Computed values

reaction Ru(EtCp)* → Ru* + (EtCp)* on Ru(0001); RPBE//rev-vdW-DF2 (remark: DFT didn't follow the whole path); reaction barrier measured from the adsorbed reactant 1.64 eV
HfO2/GaAs(110) interface, O atom (bonded to 4 Hf at 2.15 to 2.33 Å; 1.8 Å into the amorphous HfO2 from the interface) in a stack; hybrid DFT (HSE06) (remark: one small model of the interface); IAO partial charge on O in the ground state -0.79 e
gas-phase dissociative electron attachment e⁻ + GeH2Me → GeHMe + H⁻; PBE0-D3(BJ)//ωB97X-D3(BJ) (remark: not checked against measurements); thermochemical threshold at 0 K 1.80 eV
Sc- and P-codoped o-HfO2 (Pca2₁), Sc at 9.38% and P at 9.38% of the cation sublattice, zero stress, single Hf26Sc3P3O64 SQS, single domain, axis 1 ∥ long axis, axis 3 ∥ P (fluorite reference); r²SCAN+rVV10 (remark: not checked against measurements); C11 265 GPa; C22 295 GPa; C33 328 GPa; C23 124 GPa; C13 85 GPa; C12 91 GPa
TiN(100) (clean surface), reaction MoCl5 → MoCl4* + Cl* at a full inhibitor layer of ethanol (bound by EtOH → C2H5O* + ½ H2; 6.7 per nm²), less one molecule per cell,, in-plane cell area 1.78 nm², pressure of the gas 10 Pa; transition-state theory on optB88-vdW//r²SCAN+rVV10 (remark: not checked against measurements; a product has no bond to the surface, and might desorb; from a constrained structure, not a true saddle; its electronic state is in doubt; the product can fall back, so it assumes a further step that takes 1 s; with estimated vibrations); log10 of the net rate per site in s⁻¹ at 250 °C, ignoring competing reactions -3.9; log10 of the net rate per site in s⁻¹ at 400 °C, ignoring competing reactions -2.9; log10 of the net rate per site in s⁻¹ at 550 °C, ignoring competing reactions -3.2
amorphous phase of In-Ga-Zn-O with 1:2:1 cation stoichiometry, Zn atom (bonded to 4 O; 3.26 Å from the defect) at interstitial H (charge -1; as H on metal; nearest metals Ga at 1.5 Å, Ga at 2.7 Å, In at 2.8 Å, Ga at 3.0 Å and Ga at 3.0 Å); HSE06 on r²SCAN geometries (remark: such values missed their lab check; a learned potential made the glass; usually not the lowest form at this charge; includes a lasting rearrangement of the glass); ⁶⁷Zn C_Q 9.9 MHz
bare Mo(110), reaction MoO2Cl2 → MoOCl* + O* + Cl* (in which further bonds part too), 1.12 nm² cell; r²SCAN+rVV10 (remark: a structure isn't fully relaxed; other bonds change too); dTS(Mo–O) of the bond cleaved in the reaction 2.66 Å; lower bound on ν_imag of the transition state 97 1/cm
bulk MgCl2 (R-3m), etch reaction MgCl2(s) + 2 NH3(g) → Mg(NH2)2(g) + 2 HCl(g); rev-vdW-DF2//r²SCAN+rVV10 (remark: only r2SCAN+rVV10 has a lab check's verdict); ΔE_overall per atom removed 5.30 eV
O in place of one Rh atom in the top plane of the Rh(110) surface, O relaxes off the site; r²SCAN+rVV10 on rescaled rev-vdW-DF2 geometries (remark: the same calculation in rev-vdW-DF2 missed its lab check on pure metals); substitutional formation energy E_f (μ_O from gaseous H2O minus H2, μ_Rh from bulk solid Rh) 1.18 eV; E_seg (vs. equivalent site 5.2 Å deep, negative when this site is preferred) -2.32 eV
O vacancy with added H near the interface of orthorhombic Hf0.5Zr0.5O2(100) on amorphous SiO2, 0.7 Å from interface 1, on the orthorhombic Hf0.5Zr0.5O2 side; hybrid DFT (HSE06) (remark: one site in one model; a metastable level; the passivant doesn't stay bonded at the defect; includes a wider rearrangement of the stack; its depth differs with its charge; this method missed its lab check); ε(+3/+2) above the valence band of orthorhombic-phase Hf0.5Zr0.5O2 5.04 eV
gas-phase dissociation SnCl3(OtBu) → SnCl2(OtBu) + Cl; r²SCAN-D4//ωB97X-D3(BJ) (remark: not checked against measurements); ΔE_diss(0 K) 3.50 eV
Si(100)-(2×1):H (one H on each dimer atom) with 3.4 H per nm² replaced by Cl, removal of one surface atom as SiCl2(g), surface area of 1.18 nm² per cell; HSE06//r²SCAN+rVV10 (remark: not checked against measurements; an upper bound); energy cost of removal at the easiest site found, with any ligands abstracted from the surface 5.36 eV
surface reaction CH2CHCH_ads → CHCHCH_ads + H_ads on NiAl(110), Al/Ni termination; rev-vdW-DF2; length of the breaking C-H bond in the transition state 1.83 Å; TS imaginary mode frequency with a frozen slab (absolute value) 687 1/cm; transition-state net Bader charge of the adsorbate -1.64 e; ZPVE correction to the forward barrier height -0.13 eV
clean W(110), reaction HfCp(NMe2)3 → C11H22HfN3* + H* (by C-H scission; HfCp(NMe2)3 = (cyclopentadienyl)tris(dimethylamido)hafnium) at a full inhibitor layer of methanesulfonic acid (bound by MeSO3H → CH3SO3* + ½ H2; 6.1 per nm²), in-plane cell area 1.48 nm², pressure of the gas 10 Pa; transition-state theory on r²SCAN+rVV10 (remark: not checked against measurements; an inhibitor lifts off the surface, over an unknown barrier; an unconfirmed saddle; includes a rearrangement of the surface; the inhibitors move aside, over an unknown barrier; with estimated vibrations); Arrhenius Ea of the reaction from the adsorbed state at 250 °C 1.35 eV; log10 of the forward prefactor in s⁻¹ at 250 °C, with the adsorbed state as the initial state 8.2; log10 of the rate constant from the adsorbed state in s⁻¹ at 250 °C -4.8; log10 of the fraction of impinging molecules that react at 250 °C -16.8
C2H2 adsorbed on the Al-terminated Al3Ti(110) surface; optB88-vdW//rev-vdW-DF2 (remark: the same calculation in rev-vdW-DF2 missed its lab check); Ead (negative = bound) -2.22 eV; formation energy referenced to gas-phase CH4 and H2 2.21 eV
bare CoSi2(111) slab whose topmost trilayer is Si–Co–Si, surface Co atom (bonded to H and 7 Si; 0.6 Å below the adsorbate-free surface's top heavy atom) beside reacted B2H6 (split into B2H5 (on Co and Si) and H (on Co)), surface concentration Γ = 0.91 nm⁻²; r²SCAN ΔSCF on r²SCAN+rVV10 geometries (remark: its lab check passed, but had no case like this; other products may be lower); ΔEB(Co 2p3/2) relative to the substrate line -0.04 eV; initial-state contribution to the Co 2p3/2 core-level shift relative to the substrate peak 0.05 eV; Co 2p3/2 XPS shift due to final-state effects, measured from the substrate's own peak -0.09 eV
TiAl3-type Ga3Hf, monocrystalline, zero surface specularity, mean over crystallographic orientations; RPBE + a Boltzmann size-effect model (remark: not checked against measurements; its bulk resistivity comes from a calculation that missed its lab check); electrical resistivity at T = 295 K for a square cross-section interconnect line with 5 nm width 42.4 micro-ohm cm; electrical resistivity at T = 295 K for a square cross-section interconnect line with 10 nm width 27.4 micro-ohm cm; electrical resistivity at T = 295 K for a square cross-section interconnect line with 20 nm width 19.9 micro-ohm cm; electrical resistivity at T = 295 K for a square cross-section interconnect line with 50 nm width 15.5 micro-ohm cm
an O vacancy with added F near the interface of amorphous HfO2 on amorphous InGa3Zn2O8, 0.7 Å into the amorphous InGa3Zn2O8 from interface 1; HISS (remark: one site in one model; includes a wider rearrangement of the stack; not checked against measurements); detachment energy of fluorine as a free atom, with the charge state staying at +1 5.64 eV
clean m-HfO2(-111) surface with an adsorbed Ru_6 cluster, putative global minimum, unreacted with the surface; HSE06+D3(BJ)//r²SCAN+rVV10 (remark: the same calculation in r2SCAN+rVV10 missed its lab check); Eb = (E_slab + n E_atom − E_cluster/slab)/n 3.63 eV; ΔE of fission into supported clusters of size 4 and 2 1.85 eV
Ru(C2H4N4)(H2O)5³⁺ (aq), octahedral, doublet, ligand bound by 1 ring N, protonated at ring N; ligand, in any protonation state: 3-amino-1,2,4-triazole; B3LYP-D4/C-PCM with no outer waters; length of the bond between Ru and the ring N of the ligand 1.980 Å; min. Ru–water bond length 2.043 Å; maximum Ru–O(water) bond length 2.113 Å
the gas-phase dissociative electron attachment e⁻ + Hhfac → hfac + H⁻, parent molecule: hexafluoroacetylacetone (enol), hfac: the neutral radical of the hexafluoroacetylacetonato ligand; PBE0-D3(BJ)//ωB97X-D3(BJ) (remark: not checked against measurements); thermochemical threshold at 0 K 3.56 eV
bixbyite In2O3, Mg_i, atoms exchanged with reservoirs of the pure elements; r²SCAN with HSE06 band edges (remark: a lower state may be missing; not checked against measurements); energy of defect formation with the Fermi level at the gap centre -3.24 eV; thermodynamically stable charge state at EF = E_VBM + Eg/2 2 e
hydrogenated amorphous silicon, with 10% H (modelled as H12Si108), reaction Si-Si + H2O → Si-OH + H-Si of one molecule with one Si-Si bond, at one 2.34 Å bond picked as typical, with the attacked Si bonded to 4 Si, and the leaving Si to 4 Si at angles of 106°, 106° and 109° to the bond; r²SCAN+rVV10 (remark: a learned potential made the glass; some cells of the glass have a lower form); ΔE_ZPE (free gas + empty glass → pre-reactive complex) 0.06 eV
rutile (TiO2), Zr_Ti, charge 0, atom: O with 2 Ti at 1.93 to 1.95 Å and 1 Zr at 2.07 Å, 2.1 Å from the defect; r²SCAN ΔSCF (remark: such values missed their lab check); ΔEB(O 1s) relative to the perfect crystal 0.01 eV; initial-state term of ΔEB(O 1s) (defective minus perfect crystal) -0.14 eV; final-state contribution to the O 1s core-level shift relative to the perfect crystal 0.15 eV